DFT results

Within ωB97M-V//ωB97X-D3(BJ), the gas-phase electron-impact dissociative ionization TaCl4 + e⁻ → Cl⁺ + TaCl3 + 2e⁻ (remark: not checked against measurements; a ground state's spin is unsure; spin-contaminated) is found to have a thermochemical onset at 0 K of 17.26 eV.
Within rev-vdW-DF2, substitutional Hf on one Si site 0.6 Å below the Si-terminated C54-TiSi2(111) surface (axis convention a < b < c) (remark: the clean surface is partly reconstructed) is found to have a z(Hf) − z(top atoms of clean surface) of -0.26 Å, an off-center displacement of Hf of 0.38 Å, a distance between Hf and the closest Ti atom of 2.63 Å, a distance between Hf and the closest Si atom of 2.71 Å, a net Bader charge of Hf of 0.58 e and a largest host-lattice atomic displacement u_max of 0.42 Å.
Within r2SCAN meta-GGA, substitutional Mg on the Mo site at the (112)[1-10] symmetric tilt grain boundary of C11b MoSi2 (1.22 solutes per nm² of boundary) is found to have a minimum Mg-Si internuclear distance of 2.66 Å and a dilation normal to the GB plane relative to the clean GB of 0.09 Å.
Within HSE06 hybrid DFT, F on O's site next to a vacancy of Al in theta-Al2O3 in C2/m (in its lowest form at each charge) (remark: the supercell may bias an open shell's anisotropy; not checked against measurements) is found to have a gradient of formation energy against tensile biaxial strain, (001) plane, charge -1, p-type limit (EF at VBM) of 186 meV/% and a ∂E_form/∂ε for [100] uniaxial loading with free lateral relaxation, tensile strain positive, charge -1, Fermi energy at the VBM of 6 meV/%.
the Σ13 (510)[001] symmetric tilt grain boundary in diamond-cubic Ge was studied in DFT (PBEsol) (remark: not checked against measurements; may depend on the cell's size), where its work of separation per unit area equals 1.58 J m⁻².
Within HSE06 ΔSCF on r²SCAN+rVV10 geometries, a Hf atom (in C9H17HfN2O3; bonded to 2 N and 3 C, and to 2 O of the surface) of the adsorbed product of the step O-Hf(C5H5)(NMe2)2* + O3 → O-Hf(NMe2)2(C5H5O3)* (earlier: HfCp(NMe2)3 binds at O-H and loses NMe2 as HNMe2) on hydroxylated monoclinic HfO2(-111), with 2.3 terminal OH and 2.3 bridging OH per nm² (coverage 0.76 per nm²) (remark: not checked against measurements; the product may have lower forms; less sure for a transition metal in a compound) is found to have a Hf 4f7/2 core-electron binding energy shift (ΔCEBE) from Hf attached to 3 N and 5 C in gaseous (C5H5)Hf[N(CH3)2]3 of 0.36 eV.
Within r2SCAN meta-GGA, interfacial C in the Ir(111)/bcc-Ta(110) coincidence-lattice supercell (one impurity atom per 0.77 nm², near-coincidence match of 6:5 surface cells, in-plane rotation 19.5°, misfit accommodated by straining the tantalum 0.8% and -1.3%) (remark: not checked against measurements; an idealized interface, with no sites tried inside the Ta; the conductor would break within itself first) is found to have a free-surface segregation energy from an interstitial site in bulk Ir (negative if bound), solute on the Ir fracture surface of -2.38 eV.
Within r²SCAN+rVV10//rev-vdW-DF2, the surface reaction AlH(N(CH3)3)(ads) → AlH(ads) + N(CH3)3(ads) on Ni(111) (remark: the same calculation in rev-vdW-DF2 missed its lab check; only an estimate, as no saddle converged; further bonds break past the saddle) is found to have an energy barrier for the surface reaction from the adsorbed initial state of 1.25 eV.
Tetrakis(dimethylamido)hafnium adsorbed on a full inhibitor layer of benzaldehyde (bound by benzaldehyde → C7H5O* + ½ H2; 2.0 per nm²), less one molecule per cell, on bare tungsten(110) (surface cell area 1.48 nm², p = 10 Pa) was studied in transition-state theory on optB88-vdW//r²SCAN+rVV10 (remark: not checked against measurements; with estimated vibrations), where its lg θeq for molecular adsorption at 250 °C, with no reactions considered equals -0.5.
A Ga atom (bonded to 4 O; 2.48 Å from the defect) at an O vacancy (charge +2; the missing O was bonded to 3 In and 1 Ga; nearest metals In at 1.7 Å, Ga at 2.5 Å, In at 2.5 Å, In at 2.6 Å and Zn at 3.0 Å) in InGaZnO4 in a low-density amorphous state at 5.53 g/cm³ was studied in r2SCAN meta-GGA (remark: such values missed their lab check; a learned potential made the glass; includes a lasting rearrangement of the glass), where its quadrupole interaction constant C_Q of the ⁷¹Ga nucleus equals 19.9 MHz and its asymmetry parameter η of the electric field gradient tensor equals 0.72.
Within r²SCAN+rVV10, BuNH2 adsorbed on TiN(111), with a full layer of O in the places of the next N (intact molecule, surface coverage 1.08 nm^-2) (remark: an idealized termination; a bond of the surface opens) is found to have a Q_Bader(adsorbate), net of 0.17 e and a work function change upon adsorption of -2.34 eV.
Within ωB97M-V/C-PCM//B3LYP-D4, the Si–C bond-breaking reaction of Si(OH)3-CH2SiH3 (a cluster modeling SiC or SiCO) with OH⁻ in water (6 additional explicit H₂O, etchant at 1 mol L⁻¹, associative reaction path) (remark: this method missed its lab check) is found to have a Gibbs free energy of the reactant complex relative to the separated reactants at 25 °C of -18.8 kJ mol⁻¹, a ΔG_TS1 relative to the sum of the isolated reactants (Si–O bond making, T = 25 °C) of 48.4 kJ mol⁻¹, a G(adduct intermediate) − G(separated reactants) at 25 °C of 26.1 kJ mol⁻¹, a G_rel(TS2) at 25 °C (Si–C bond rupture and H transfer, separated reactants = 0) of 90.2 kJ mol⁻¹ and a product-complex free energy at 25 °C, referenced to the free reactants of -89.6 kJ mol⁻¹.
Within HSE06 hybrid DFT, an Al atom (bonded to 4 O at 1.69 to 1.84 Å; 2.3 Å from the defect's centre; 1.8 Å into the amorphous Al2O3 from the interface at the Ga face (0001) of GaN) at an O vacancy (charge +2; 0.8 Å into the amorphous Al2O3 from the interface at the Ga face (0001) of GaN) in a stack of (0001) GaN capped with Al2O3 (remark: one small model of the interface; the glass has partly ordered; includes a wider rearrangement of the stack) is found to have a ground-state intrinsic atomic orbital charge q_IAO of Al of 1.34 e.
Within PBEsol + Boltzmann transport with electron-phonon scattering, L10 PtZn (remark: the same calculation in r2SCAN missed its lab check) is found to have an electron-phonon resistivity at 295 K along [100] of 3.52 μΩ cm, a c-axis phonon-limited resistivity at 295 K of 2.34 μΩ cm, a phonon-limited resistivity 3/Tr(σ) at 295 K of 3.01 μΩ cm and an electron mean free path λ at 295 K, from the ρλ product and the phonon-limited resistivity of 35.1 nm.
Within ωB97M-V/SMD//B3LYP-D4 with no outer waters, the aqueous conversion of [Ti(C6H7O7)(OH)(H2O)3]²⁺ (distorted octahedral, singlet, ligand bound by 1 alcohol O and 1 carboxyl O, protonated at carboxyl O ×3) to [Ti(C6H7O7)(OH)(H2O)4]²⁺ (octahedral, singlet, ligand bound by 1 alcohol O, protonated at carboxyl O ×3) (balanced by liquid water; ligand, in any protonation state: citrate) (remark: not checked against measurements) is found to have a standard Gibbs free energy change at 25 °C of 33.9 kJ mol⁻¹.
Within r2SCAN meta-GGA, an O atom (bonded to 3 Ga; 2.67 Å from the defect) at an O vacancy (charge +2; the missing O was bonded to 1 Ga and 2 Zn; nearest metals Ga at 2.3 Å, Zn at 2.9 Å, Ga at 2.9 Å, Zn at 2.9 Å and Ga at 3.3 Å) in amorphous Ga-Zn oxide (Ga:Zn = 5:1) (remark: such values missed their lab check; a learned potential made the glass) is found to have a C_Q (e²qQ/h) of ¹⁷O of 6.95 MHz and an asymmetry parameter η of the electric field gradient tensor of 0.21.
the gas-phase silylation SiH2I2 + SiH4 → SiH3SiHI2 + H2 was studied in PBE0-D3(BJ)//ωB97X-D3(BJ) (remark: not checked against measurements), where its ΔHr(T = 298 K) equals -4.6 kJ mol⁻¹.
a freestanding (010)-oriented brookite (Pbca) TiO2 film 5 cation layers thick (indexed with a = 9.2 Å, b = 5.4 Å, c = 5.1 Å, no adsorbates) was studied in r²SCAN+rVV10 (remark: this method missed its lab check), where its percent change in the distance between cation planes 1 and 2 with respect to the bulk (counting inward from each surface and averaging the two) equals -1.0 % and its percent change in the distance between cation planes 2 and 3 with respect to the bulk (counting inward from each surface and averaging the two) equals 0.0 %.
the reaction CoF2* → CoF* + F* on Co/Si-terminated CoSi(100) was studied in RPBE//rev-vdW-DF2 (remark: this method puts whole depositions too far uphill), where its surface reaction energy ΔE, each adsorbate in its own cell equals -0.57 eV.
the aqueous cleavage of the Si-N bond of Si(CH3)(NH2)2-NHSiH3 (a cluster model of SiCN) by HF (3 further explicit waters, etchant at 1 mol/L, an alternative to the lowest path found, associative path) was studied in ωB97M-V/SMD//B3LYP-D4 (remark: this method missed its lab check; ωB97M-V's Si-N barriers are far below those from measured etch rates), where its Δ‡G at 25 °C (greatest increase from the reactants or any preceding local minimum) equals 66.3 kJ mol⁻¹.
Within PBEsol on r²SCAN geometries, the intrinsic stacking fault on (111) in ZnTe in F-43m (under 2% compressive biaxial strain in the plane) (remark: not checked against measurements) is found to have a fault energy per unit area of 14.5 mJ/m².
Within HSE06-D3(BJ)//r²SCAN+rVV10, the reaction OH* + aniline → NHPh* + H2O on methylated amorphous SiO2 with 2.8 Si-CH3/nm² and 1.4 OH/nm² (model of SiOCH) (1.45 nm² surface unit cell) (remark: r2SCAN+rVV10 missed its lab check on barriers; one patch of a glass that a learned potential made; the slab may have a lower form) is found to have a ΔE‡ (from the adsorbed state) of 1.82 eV and an ETS relative to the separated reactants of 0.77 eV.
the gas-phase reaction Ru(PhEt)(chd) → Ru(chd) + PhEt (PhEt: ethylbenzene, chd: 1,3-cyclohexadiene) was studied in PBE0-D3(BJ) (remark: not checked against measurements), where its ΔHr(T = 298 K) equals 304.5 kJ mol⁻¹ and its entropy of reaction at 298 K and 1 bar equals 202 J/(mol K).
the aqueous cleavage of the Si-N bond of Si(NH2)2-NH in the ring Si(NH2)2NH(SiH2NH)2 (a cluster model of silicon nitride) by water (helped by H3PO4) (3 further explicit waters, etchant at 1 mol/L, associative path) was studied in ωB97M-V/SMD//B3LYP-D4 (remark: this method missed its lab check; in ωB97M-V/SMD it lies below a neighboring minimum, so is no barrier from that side), where its ΔG(separated reactants → TS2) at 25 °C with 2 H transfers in TS2 equals 6.1 kJ mol⁻¹.